Computed values

- AsSi2Sr5 (I4/mcm, no. 140): r2SCAN principal EFG component V_zz at the Si site 3.78 ×10²¹ V/m², Si quadrupolar asymmetry parameter η_Q 0.31, principal EFG component V_zz at the As site 3.36 ×10²¹ V/m², As quadrupolar asymmetry parameter η_Q 0.00, unsigned quadrupole coupling constant (QCC) of As 25.2 MHz, max. NQR freq. (As) 12.6 MHz
- La2PdSi (Amm2, no. 38): r2SCAN unscreened plasma frequency 1.70 eV, root-mean-square Fermi velocity 2.36 ×10⁵ m/s, resistivity–mean free path product (ρλ) 45.1 ×10⁻¹⁶ Ω m², lowest free-carrier plasma energy 1.22 eV, largest principal plasma frequency 2.13 eV, resistivity scaling figure of merit ρλ for the best axis 32.3 ×10⁻¹⁶ Ω m²
- CuGeNi14 (Amm2, no. 38): r2SCAN unsigned quadrupole coupling constant (QCC) of Ge 10.7 MHz, max. NQR freq. (Ge) 1.77 MHz
- In4SeTe3 (Pmn21, no. 31): r2SCAN+rVV10 shifted to the HSE06 gap real part of the refractive index for E ∥ a at 589 nm 3.38, refractive index n_b at 589 nm 4.37, RI at 589 nm (along c) 3.50
- Y2Ag3Cd3 (R3m): r2SCAN DOS at E_F 0.51 per eV per atom
- TiRh4Zn3 (I4/mmm): r2SCAN nearest-neighbour bond length d(Rh–Zn) 2.58 Å, nearest-neighbour bond length d(Ti–Rh) 2.61 Å
- C10H9BrO3 (P21, no. 4): r2SCAN+rVV10 computed minimum direct band gap 3.71 eV
- Cs2InP (Amm2, no. 38): r2SCAN with spin–orbit coupling VB spin splitting 38 meV, SOC-induced conduction-band spin splitting 15 meV, spin-splitting coefficient α for conduction electrons 0.18 eV Å
- LaMg9Sr2 (R-3m, no. 166): r2SCAN lightness (L*) 82, CIE a* 5, CIE b* 0.00, CIELAB chroma C* 5
- C6H8N2O (P21/c): r2SCAN+rVV10 computed minimum direct band gap 2.65 eV
- K2PdSe2 (Immm, no. 71): r2SCAN+rVV10 shifted to the HSE06 gap computed excess of the optical onset over the energy gap 0.78 eV, direct absorption edge (α = 10 μm⁻¹) 2.65 eV, direct absorption coefficient at 589 nm 0.00 per μm, ideal solar conversion efficiency of a 0.5 micron thick PV cell without phonon-assisted absorption 8.2 %
- Fe2Te4V (C2/m, no. 12): r2SCAN iron 3d occupation number per atom 6.6, occupied Fe 3d band center relative to the Fermi level -3.49 eV, vanadium 3d occupation number per atom 3.9, occupied V 3d band center relative to the Fermi level -1.61 eV, tellurium 5s occupation number per atom 1.9, occupied Te 5s band center relative to the Fermi level -11.63 eV